Calculated properties

With r2SCAN+rVV10, we obtain for monolayer H-terminated Ge(111) (one H per top Ge atom) after adsorbing 2.4 HCl molecules per nm² (1.25 nm² supercell) (remark: a rebuilt layer, which a real surface needn't reach) a mean Bader charge (added H bonded to 1 Ge) of -0.31 e and a mean H-Ge bond length (added H bonded to 1 Ge) of 1.529 Å.